First-principles data

amine-functionalized monoclinic HfO2(001) bearing 3.8 bridging NH2 and 3.8 bridging OH groups per square nanometer, reaction O-H* + Ru(tmm)(CO)3 → O-Ru(CO)3(tmm·H)* (Ru(tmm)(CO)3 = tricarbonyl(trimethylenemethane)ruthenium), 1.06 nm² cell by rev-vdW-DF2//r²SCAN+rVV10 (remark: not checked against measurements; the slab has a lower form) → adsorbed-product state energy with respect to the isolated reactants -0.45 eV